First-principles data

At the r2SCAN level, the Ga-Ni pair (Ga_Si–Ni_i) in silicon (Si) (M_tot = 1 μ_B at q = 0, M_tot = 0 μ_B at q = -1) (remark: such barriers missed their lab check, and real ones can be far lower) shows a classical electron trapping barrier from configuration-coordinate potential energy curves, defect charge 0 before capture of 0.46 eV, a Marcus barrier height for electron trapping at the defect with charge 0 of 0.34 eV and a Marcus barrier for valence-band hole capture by the -1 charge state of 0.26 eV.
At the r2SCAN level, an O atom (bonded to 1 In, 1 Ga and 2 Zn; 3.38 Å from the defect) at an O vacancy (charge +2; the missing O was bonded to 2 In and 1 Zn; nearest metals In at 2.3 Å, Zn at 2.6 Å, Zn at 2.8 Å, In at 2.9 Å and Zn at 3.2 Å) in amorphous In-Ga-Zn oxide (In:Ga:Zn = 2:1:2) (remark: such values missed their lab check; a learned potential made the glass) shows a NQCC C_Q for ¹⁷O of 2.22 MHz and an electric field gradient asymmetry parameter of 0.50.
According to detailed balance with unit sticking on RPBE//rev-vdW-DF2, SiCl2F2 adsorbed on the Si/Ti-terminated Ti5Si3(0001) surface (remark: the same calculation in rev-vdW-DF2 missed its lab check on binding energies; the program warned about an electronic state) has a log10(k_des/s⁻¹) at 200 °C of 7.2, a log10(k_des/s⁻¹) at 300 °C of 8.9 and a log10(k_des/s⁻¹) at 400 °C of 10.0.
According to r2SCAN, an O atom (bonded to 2 In and 2 Ga; to 1 In and 2 Ga without the defect; 2.00 Å from the defect) at an O vacancy with one H 3.6 Å away (charge -1; as H on metal; the missing O was bonded to 1 In and 2 Ga; the metals nearest to the vacant site are In at 1.5 Å, Ga at 1.7 Å, In at 2.5 Å, Ga at 3.0 Å and Ga at 3.3 Å) in amorphous In-Ga oxide (In:Ga = 1:2) (remark: not checked against measurements; a learned potential made the glass; metals trap two of the electrons, and in HSE06 such forms are almost never as stable as charge +1; without the cell's charged background, about 0.2 eV higher per unit of positive charge; with the core hole its sign may differ) has an initial-state O 1s core-level shift (CLS) from the mean O binding energy in the defect-free film of 0.23 eV and an O 1s binding energy shift in the initial-state approximation, relative to the same atom without the defect of 0.46 eV.
According to optB88-vdW//rev-vdW-DF2, the reaction SiH3Cl* → SiH2Cl* + H* on Si-terminated PtSi(011) (axes b < a < c) precovered with 3.8 CH2CHCH2 per nm² (1.58 nm² surface supercell) (remark: not checked against measurements) has a ΔE of reaction with adsorbates at infinite separation of -0.67 eV.
At the HSE06 + transition-state theory with a kT/h prefactor level, oxygen vacancy near the Si4O5N2/Si(001) interface (0.3 Å into the amorphous Si4O5N2 from interface 1, total charge 0, reaction: Si-Si + H2S → Si-SH + H-Si) (remark: one path at one site in one model; not checked against measurements) shows a log10(kf/s⁻¹) with zero-point energy correction at 125 °C of -14.2, a log10(kf/s⁻¹) with zero-point energy correction at 400 °C of -2.9, a log10 kr (s⁻¹, ZPE-corrected, T = 125 °C) of -15.4 and a log10 kr (s⁻¹, ZPE-corrected, T = 400 °C) of -3.6.
At the TASK on r²SCAN geometries level, InSb (F-43m) with Sn replacing 6.25% of the In atoms (9.0×10²⁰ cm⁻³) (neutral dopants in a periodic supercell, lattice constants fixed at the undoped r2SCAN+rVV10 values, without SOC) (remark: the same calculation in HSE06 missed its lab check; the sampled k-points may miss some valleys) shows a Fermi energy referenced to the VBM of 1.294 eV and an optical band gap widening of 0.988 eV.
According to r2SCAN, an O atom (of a hydroxyl; neighbours Zn at 2.10 Å (which has 4 O), Zn at 2.13 Å (4 O), In at 2.19 Å (5 O); H at 0.989 Å; 0.99 Å from the defect) at interstitial H (charge -1; as a hydroxyl; nearest metals Zn at 2.5 Å, Zn at 2.6 Å, Ga at 2.7 Å, In at 2.9 Å and Zn at 3.0 Å) in amorphous phase of In-Ga-Zn-O with 1:1:2 cation stoichiometry (remark: such values missed their lab check; a learned potential made the glass; metals trap two of the electrons, and in HSE06 such forms are almost never as stable as charge +1; includes a lasting rearrangement of the glass) has a NQCC C_Q for ¹⁷O of -4.98 MHz and an electric field gradient asymmetry parameter of 0.47.
At the r²SCAN+rVV10 level, a bilayer of SnSSe (Se-Sn-S from the bottom) on GaSe in AbbA BcA stacking (sites lettered from the bottom, anions in capitals, strained to a common lattice) (remark: not checked against measurements) shows an interlayer gap Δz between the interfacial atomic planes of 3.265 Å, a dipole potential step (upper vacuum relative to lower vacuum) of -355.7 mV, an interlayer shear frequency ωS in the rigid-layer model of 14.0 cm-1, an ω_LBM (rigid layers) of 26.8 cm-1 and a net number of electrons transferred per unit area from the lower layer to the upper layer of 1.78 ×10¹² cm⁻².
According to LAK + Landauer transport, Ni at the Σ11 (332)[1-10] symmetric tilt grain boundary in fcc Cu (substituting for Cu, 3.34 solute atoms per nm²) (remark: the same calculation in r2SCAN missed its lab check on pure metals' clean boundaries; the solute hardly binds there; the solute's site lies off the boundary plane; may not be converged) has an excess specific resistance relative to the clean boundary of 0.037 fΩ m², a resistance–area product (RA) of 0.224 fΩ m², an average electron reflection coefficient of 20.1 % and a G/A (Landauer) of 0.8963 ×10¹⁵ S/m².
According to ωB97M-V//ωB97X-D3(BJ), gaseous CoCp(C4H6) (name: (butadiene)(cyclopentadienyl)cobalt) (remark: not checked against measurements; the double hybrid and the other functionals disagree) has a vertical ionization potential of 6.81 eV and an adiabatic ionisation potential (AIP) of 6.40 eV.
At the r²SCAN+rVV10 level, the reaction B-O + CH3OH → B-OCH3 + H-O of one molecule with one B-O bond in borophosphosilicate glass with three B and two P to 14 Si (modelled as Si28B6P4O75) (at one 1.37 Å bond picked for a low transition state, with the attacked B bonded to 3 O, and the leaving O to 1 B and 1 Si at an angle of 125° to the bond, before the molecule comes) (remark: the glass is a bond-switching model) shows a Bader charge on the attacked B atom of 2.41 e and a leaving O Bader charge of -1.62 e.
According to r2SCAN, Ti in place of Hf at the (011) twin boundary in m-HfO2 (substituting for Hf 3.6 Å from the boundary plane, charge state 0, 1 solute per 1.13 nm²) (remark: not checked against measurements) has an energy of the segregated solute minus that of the solute on a substitutional site in bulk HfO2 of 0.13 eV.
At the ωB97M-V/SMD//B3LYP-D4 level, Ge–Si bond cleavage in Ge(OH)F2-SiH3 (a cluster model of SiGe) by HF in aqueous solution (3 extra explicit H2O, [etchant] = 1 M, associative pathway) (remark: this method missed its lab check; ωB97M-V's barriers for Ge and SiGe are far above those from measured etch rates) shows a Gibbs free energy barrier at 25 °C (largest rise from the reactants or any preceding minimum) of 193.7 kJ mol⁻¹, a log10(k_Eyring/s⁻¹) per bond at 25 °C with 1 mol/L etchant of -21.1 and a log_10 of the second-order transition-state theory rate constant per bond in M⁻¹ s⁻¹ (25 °C, dilute limit) of -21.1.
According to DD-PBE0 on HSE06 geometries, substitutional Be on the Si site complexed with substitutional vanadium on the Si site in 4H-silicon carbide in #186 (4H polytype, charge 0, spin 1/2, on the hexagonal site of Si and the quasi-cubic site of Si, about C1 symmetry, nucleus: C with 4 Si at 1.89 to 1.90 Å, 2.97 Å from the atom with the most spin) has a carbon-13 contact hyperfine coupling of 10.5 MHz, an axial component b of the carbon-13 hyperfine tensor (A∥ = a + 2b) of 7.45 MHz and a ∫(ρ↑ − ρ↓) dV over the atom's Voronoi cell of 0.065 electrons.
At the G0W0@ωB97X-D3(BJ)//ωB97X-D3(BJ) level, gaseous MgH(NMe2) (name: (dimethylamido)hydridomagnesium) shows a negative of the energy of occupied level 1 relative to vacuum, counted from the highest, degenerate levels grouped of 7.8 eV.